Task: estimate the GGA-PBEsol result for a single Ni adatom on monolayer MoS2 under 1.5% of biaxial tension (remark: the same calculation in r2SCAN+rVV10 missed its lab check on barriers).
Answer: activation energy for adatom hopping along the easiest direction 0.869 eV

Task: estimate the r2SCAN+rVV10 result for an individual Ir adatom on a one-atom-thick Rh overlayer lattice-matched to its Ir(111) substrate (remark: not checked against measurements; the program warned about an electronic state; the added element's arrangement is assumed).
Answer: activation energy for adatom hopping along the easiest direction 0.253 eV

Task: estimate the r2SCAN+rVV10 result for a single H adatom on bare Si(100), with buckled dimers (p(2×2)) (remark: this method missed its lab check on barriers; the search for paths was incomplete).
Answer: activation energy for adatom hopping along the easiest direction 1.766 eV and activation energy for surface diffusion by hopping, second-lowest-barrier direction 1.979 eV

Q: What does r2SCAN+rVV10 give for an isolated Mo adatom on Ta(110) with 25% Ni in the top layer (remark: not checked against measurements; the slab's magnetism may be an artefact; the added element's arrangement is assumed)?
A: The activation energy for adatom hopping along the easiest direction is 1.636 eV and the barrier for replacement of a surface-layer atom by the adatom (exchange process) is 0.246 eV.

Q: What does RPBE give for a single Co adatom on Co(0001) under 1.5% of biaxial tension (remark: not checked against measurements)?
A: The activation energy for adatom hopping along the easiest direction is 0.135 eV.

Task: estimate the RPBE result for a single Ti atom adsorbed on Mo(110) (remark: the same calculation in r2SCAN+rVV10 missed its lab check on barriers).
Answer: activation energy for adatom hopping along the easiest direction 0.330 eV

Task: estimate the GGA-PBEsol result for Ni/AlN(101̄0) (single adatom, bare surface) (remark: the same calculation in r2SCAN+rVV10 missed its lab check on barriers; functionals disagree on its spin).
Answer: activation energy for adatom hopping along the easiest direction 0.197 eV and activation energy for surface diffusion by hopping, second-lowest-barrier direction 1.541 eV

Q: What does RPBE give for a single W atom adsorbed on Cu(111) (remark: the same calculation in r2SCAN+rVV10 missed its lab check on barriers)?
A: The activation energy for adatom hopping along the easiest direction is 0.013 eV.

Q: What does r2SCAN+rVV10 give for an Au adatom on Au(111) (remark: this method missed its lab check on barriers)?
A: The activation energy for adatom hopping along the easiest direction is 0.131 eV.

Q: What does HSE06//r2SCAN+rVV10 give for Co/GaAs(110) (single adatom, bare surface) (remark: the same calculation in r2SCAN+rVV10 missed its lab check on barriers; it lies within the top layers, so is no ordinary adatom; assumes that the spin changes freely along the path)?
A: The activation energy for adatom hopping along the easiest direction is 0.215 eV and the activation energy for surface diffusion by hopping, second-lowest-barrier direction is 0.773 eV.

Q: What does r2SCAN+rVV10 give for a single Mo adatom on Pd(1 ML, pseudomorphic)/Ru(0001) (remark: not checked against measurements; functionals disagree on its spin; the added element's arrangement is assumed)?
A: The activation energy for adatom hopping along the easiest direction is 0.060 eV.

Q: What does r2SCAN+rVV10 give for a single Co adatom on bare θ-TaN(0001), ending in Ta (remark: this method missed its lab check on barriers; the program warned about an electronic state; functionals disagree on its spin; the slab's magnetism may be an artefact)?
A: The activation energy for adatom hopping along the easiest direction is 0.197 eV.

Task: estimate the r2SCAN+rVV10 result for one Cu adatom on TiN(111) fully covered with NH at the bulk-continuation N sites (remark: this method missed its lab check on barriers; an idealized termination).
Answer: activation energy for adatom hopping along the easiest direction 0.714 eV

Task: estimate the r2SCAN+rVV10 result for a single Mo atom adsorbed on Pt(111) (remark: this method missed its lab check on barriers; the program warned about an electronic state).
Answer: activation energy for adatom hopping along the easiest direction 0.416 eV

Task: estimate the GGA-PBEsol result for a single Cu adatom on monolayer h-BN (remark: the same calculation in r2SCAN+rVV10 missed its lab check on barriers).
Answer: activation energy for adatom hopping along the easiest direction 0.127 eV

Task: estimate the GGA-PBEsol result for an isolated Ru adatom on W(110) with 25% Sb in the top layer (remark: not checked against measurements; the adatom is metastable, as it's lower once it enters or rearranges the surface; the adatom is partly embedded, or the surface buckles under it; the added element's arrangement is assumed).
Answer: activation energy for adatom hopping along the easiest direction 1.287 eV, activation energy for surface diffusion by hopping, second-lowest-barrier direction 1.394 eV and barrier for replacement of a surface-layer atom by the adatom (exchange process) 0.136 eV